Simulation summary

Formula  Symmetry  Method  Remark  Energy per atom referenced to the P3221 structure [meV per atom]
stishovite (silicon(IV) oxide)  #136  PBEsol  doubtful  59.10